Computed values

Within r²SCAN, an extra Au atom in organosilicate glass (SiCOH) whose bridges are one-quarter CH2 (net charge -1, mean of per-cell minimum-energy sites) (remark: this method missed its lab check; the glass is a bond-switching model) is found to have a distance between Au and the closest atom of 1.60 angstrom.

Within r²SCAN, Be on Al's site next to a vacancy of N in wurtzite AlN (P63mc) (net spin 0 μB at charge 0 and 1 μB at charge -1) (remark: this method missed its lab check) is found to have an acceptor ionization energy (0/-) of 4.47 eV and a (0/-) CTL below the CBM of 0.43 eV.

A complex of a Be-site vacancy and a H interstitial defect in α-BeO (charge 0, C1 symmetry, local vibrational mode: the only one, mainly a stretch of O-H) was studied in r²SCAN, where its KE(defect H)/KE(mode) equals 0.94, its squared amplitude of the normalised mass-weighted eigenvector on one O atom at a distance of 0.99 Å from the defect H equals 0.06 and its vibration angle of the defect's H atom with respect to the c-axis equals 71 degrees.

Within HSE06 ΔSCF on r2SCAN+rVV10 geometries, a surface Si atom (bonded to 3 N, and to C of the adsorbate; 0.2 Å below the adsorbate-free surface's top heavy atom; one of 2 alike) beside reacted MgCp2 (split into C5H5Mg (on N and Si) and C5H5 (on Si)) on clean (0001) surface of β-Si3N4 (surface coverage 0.67 nm⁻²) (remark: its lab check passed, but had no case like this; the surface is metastable, as it has a lower form; other products may be lower) is found to have a Si 2p3/2 BE (vs. E_vac of the adsorbate-free surface, one-point calibration to experiment) of 106.73 eV and a Si 2p3/2 chemical shift referenced to the substrate's own Si 2p3/2 line of -0.09 eV.

Within HSE, La on Al's site next to Mg on Al's site in α-Al2O3 (R-3c) (charge 0, spin 1/2, about C1 symmetry, nucleus: Al with 6 O at 1.79 to 2.00 Å, 1.97 Å from the atom with the most spin) is found to have a ²⁷Al quadrupolar coupling constant of 4.39 MHz, an asymmetry parameter of the electric-field-gradient (EFG) tensor of 0.79, a spin density integrated over the atom's Voronoi cell of -0.008 electrons, an atomic s spin population ρ_s (PAW sphere) of -0.002 electrons, a p-orbital spin population in the atom's PAW sphere of -0.003 electrons and a d contribution to the site's PAW-sphere spin magnetisation of -0.002 electrons.

Within DD-PBE0 on HSE06 geometries, a complex of a Zr-for-In substitution and an In-site vacancy in c-In2O3 (charge -1, spin 1/2, on the In site with 6 O at a mean 2.18 Å and the In site with 6 O at a mean 2.19 Å, about C1 symmetry, nucleus: In with 6 O at 2.12 to 2.22 Å, 2.16 Å from the atom with the most spin) (remark: this charge is never the stable one; the isotropic part lacks core polarization) is found to have a ¹¹⁵In isotropic hyperfine constant of -119 MHz and a b(¹¹⁵In) (A∥ = a + 2b) of -2.05 MHz.

Within r2SCAN+rVV10, the band of the Si-H stretch of SiH bonded to three Si (one mode per cell) at the reacting site after the step H2O(g) → OH* + H* (at the two atoms of one dimer (bare Si and bare Ge)) on Si(001)-2×1 with all other surface sites capped by H (computational cell 2.4 nm² in area) (remark: not checked against measurements; the product may have lower forms) is found to have an I_IR per cell (E ⊥ surface) of 22 km/mol.

An In atom (neighbours O at 2.08, 2.12, 2.13, 2.17, 2.23 and 2.35 Å; nearest metal Ga at 2.90 Å; 2.51 Å from the defect) at interstitial H (charge +1; as a hydroxyl; nearest metals Ga at 2.4 Å, Ga at 2.5 Å, In at 2.5 Å, Ga at 2.7 Å and Ga at 3.3 Å) in amorphous In-Ga oxide (In:Ga = 1:5) was studied in r²SCAN (remark: not checked against measurements; a learned potential made the glass; without the cell's charged background, about 0.2 eV higher per unit of positive charge; with the core hole its sign may differ), where its initial-state In 1s binding energy relative to the average for indium in the defect-free film equals -0.11 eV and its defect-induced initial-state shift in the In 1s binding energy of the same atom equals 0.28 eV.

the AlI–F bond-breaking step AlFI* → AlI* + F* on Al-terminated D023-ZrAl3(110) was studied in optB88-vdW//rev-vdW-DF2 (remark: this method puts whole depositions too far uphill), where its energy change of the surface reaction, each species adsorbed on its own equals 0.26 eV.

a Si vacancy near the interface of HfO2 on Si(001) (1.7 Å into the Si from interface 1, the upper (001) face of Si against HfO2, at a site bonded to 4 Si) was studied in TASK (remark: one site in one model; the defect moves or rebonds away from this site; includes a wider rearrangement of the stack; not converged with the cell's size; the same calculation in HSE06 missed its lab check), where its effective electron correlation energy, U_eff, of the defect in charge state +1 equals 0.52 eV and its effective electron correlation energy, U_eff, of the defect in charge state 0 equals 1.27 eV.

A Si atom (bonded to 1 N at 1.74 Å and 3 Si at 2.34 to 2.51 Å; bonded to the added N; 1.1 Å into the Si from the interface) at an O vacancy with added NH (charge 0; 0.2 Å into the amorphous Si4O5N2 from the interface) in a stack of Si4O5N2 on Si(001) was studied in PBEsol ΔSCF on HSE06 geometries (remark: atoms' shifts narrowly missed their lab check; one small model of the interface; the frozen core made Si's shifts 12% too large in test molecules), where its ΔBE(Si 2p) vs. the interior mean of defect-free Si equals 0.54 eV, its Si 2p initial-state shift with respect to the average binding energy in the interior of the silicon without the defect equals 0.31 eV and its final-state relaxation part of the Si 2p chemical shift vs. the average line inside defect-free silicon equals 0.23 eV.

Within ωB97X-D3(BJ), the reaction TaBr5(g) + Si2Cl6(g) → Ta(SiCl3)Br4(g) + SiBrCl3(g) is found to have a new Si–Br bond length in the second product of 2.18 angstrom, a second-product Mayer bond order for the newly created Si–Br bond of 1.25 and a Hirshfeld charge at the Si center of the second product of 0.32 e.